First-principles data

We ran RPBE on r2SCAN+rVV10 geometries on the IrO₂/o-Hf₀.₅Zr₀.₅O₂/IrO₂ stack in short circuit ((001)-oriented Pca2_1 film, O-terminated (100) electrodes) (8 cation planes thick, ordered alloy, rutile IrO2 strained to fit the film, abrupt single-domain model, polarization counted from cubic fluorite, with 1/2 O added for each outermost cation at its top interface, polarized toward the top interface, reached by spontaneous reversal from the opposite polarity) (remark: not checked against measurements; the reference film became distorted at an interface; includes any change in the interface's reconstruction) and found that its energy change from the stoichiometric interface (relative to O2 at 0 K, uncorrected, with the stoichiometric capacitor polarized the opposite way) is 0.18 eV per O added.